According to r2SCAN, Gd2ZnSb4 (I-4m2) has a maximum atomic magnetic moment μ_max of 7.08 μB, a magnetization of 0.00 T, an absolute DOS spin polarization at E_F of 0.0 % and an energy advantage of parallel spin alignment over the best alternative arrangement of -4 meV per magnetic atom.
According to r2SCAN, NbMn4Al8 (I4/mmm, tetragonal) has a maximum atomic magnetic moment μ_max of 2.57 μB, a magnetization of 0.60 T, an absolute DOS spin polarization at E_F of 28 % and an energy advantage of parallel spin alignment over the best alternative arrangement of 54 meV per magnetic atom.
At the PBE level, U4Al13 (Im-3m) shows a maximum atomic magnetic moment μ_max of 2.15 μB, a magnetization of 0.00 T, an absolute DOS spin polarization at E_F of 0.0 % and an energy advantage of parallel spin alignment over the best alternative arrangement of -114.2 meV per magnetic atom.
At the r2SCAN level, VCrSb4 (P4/nbm, tetragonal) shows a maximum atomic magnetic moment μ_max of 3.59 μB, a magnetization of 0.25 T, an absolute DOS spin polarization at E_F of 61 % and an energy advantage of parallel spin alignment over the best alternative arrangement of 8 meV per magnetic atom.
According to r2SCAN, CeRu2P2 (I4/mmm, tetragonal) (remark: the magnetic order is undecided) has a maximum atomic magnetic moment μ_max of 0.71 μB, a magnetization of 0.09 T, an absolute DOS spin polarization at E_F of 31 % and an energy advantage of parallel spin alignment over the best alternative arrangement of 2 meV per magnetic atom.
According to r2SCAN, Zn3MnSe4 (P-43m, cubic) has a maximum atomic magnetic moment μ_max of 4.28 μB, a magnetization of 0.00 T and an energy advantage of parallel spin alignment over the best alternative arrangement of -10 meV per magnetic atom.
According to PBE, MnCoNiSb (F-43m, cubic) has a maximum atomic magnetic moment μ_max of 3.42 μB, a magnetization of 0.97 T, an absolute DOS spin polarization at E_F of 48 % and an energy advantage of parallel spin alignment over the best alternative arrangement of 18 meV per magnetic atom.
According to r2SCAN, CoTcSb2O6 (R3, rhombohedral) has a maximum atomic magnetic moment μ_max of 2.58 μB, a magnetization of 0.00 T and an energy advantage of parallel spin alignment over the best alternative arrangement of -2.4 meV per magnetic atom.